Simulation summary

Compound  Space group  Case  Method  Remark  Result
ordered Ga₀.₈₇₅Al₀.₁₂₅As  F-43m  Cᵢ center, ordered alloy, under the most favorable growth conditions for the defect, Δμ_C = 0 eV relative to the elemental phase  r²SCAN with HSE06 band edges  a lower state may be missing; not checked against measurements  charge-state +2 formation energy (EF at the VB maximum) 4.49 eV; charge-state +1 formation energy (EF at the VB maximum) 4.34 eV; charge-state 0 formation energy (EF at the VB maximum) 4.62 eV; charge-state -1 formation energy (EF at the VB maximum) 5.59 eV; charge-state -2 formation energy (EF at the VB maximum) 7.31 eV; E_form (EF at midgap) 4.62 eV
ferroelectric LiNbO₃  -  Ag_Nb center, dopant-favourable growth limit, (Δμ_Ag, Δμ_Nb) = (0, -7.72) eV with respect to the elements  r²SCAN with HSE06 band edges  an unsure finite-size correction; not checked against measurements  charge-state +6 formation energy (EF at the VB maximum) -0.13 eV
cubic Sc₂O₃  Ia-3  Niᵢ center, growth conditions chosen to minimise the dopant's formation energy, Ni chemical potential 0 eV referenced to the element  r²SCAN with HSE06 band edges  a lower state may be missing; an unsure finite-size correction; not checked against measurements  charge-state +4 formation energy (EF at the VB maximum) -4.22 eV
ordered Hf₀.₅Zr₀.₅O₂  P2₁  Zn_Hf center, ordered alloy, under the most favorable growth conditions for the defect, Δμ_Zn = -2.18 eV and Δμ_Hf = -9.21 eV relative to the elemental phases  r²SCAN with HSE06 band edges  not checked against measurements  charge-state +2 formation energy (EF at the VB maximum) 1.50 eV; charge-state +1 formation energy (EF at the VB maximum) 2.92 eV
Bi₃SbTe₆  R-3m  Ptᵢ center, ordered alloy, under the most favorable growth conditions for the defect, Δμ_Pt = -1.14 eV relative to the elemental phase  r²SCAN+rVV10 with HSE06 band edges  a lower state may be missing; the defect may not keep this charge in a larger cell; not checked against measurements  charge-state +3 formation energy (EF at the VB maximum) 1.95 eV
ZnSe  -  Pt_Zn center, dopant-favourable growth limit, (Δμ_Pt, Δμ_Zn) = (-0.21, -1.12) eV with respect to the elements  r²SCAN with HSE06 band edges  not checked against measurements  charge-state +2 formation energy (EF at the VB maximum) 1.37 eV; charge-state +1 formation energy (EF at the VB maximum) 1.33 eV; charge-state 0 formation energy (EF at the VB maximum) 1.99 eV; charge-state -1 formation energy (EF at the VB maximum) 3.69 eV; charge-state -2 formation energy (EF at the VB maximum) 5.87 eV; E_form (EF at midgap) 1.99 eV
α-quartz GeO2  P3121  interstitial Ru, with the pure elements as reservoirs  hybrid DFT (HSE06)  a lower state may be missing; a hybrid suits this metal reservoir poorly; not checked against measurements  charge-state +1 formation energy (EF at the VB maximum) 0.74 eV
Mg3CdTe4  P-43m  Cr on Mg's site, an ordered alloy, in the growth that favours it most, with chemical potentials relative to the elements of 0 eV for Cr and -1.25 eV for Mg  r²SCAN+rVV10 with HSE06 band edges  not checked against measurements  charge-state +2 formation energy (EF at the VB maximum) 0.20 eV; charge-state +1 formation energy (EF at the VB maximum) 0.23 eV; charge-state 0 formation energy (EF at the VB maximum) 0.96 eV; charge-state -1 formation energy (EF at the VB maximum) 2.84 eV; E_form (EF at midgap) 0.96 eV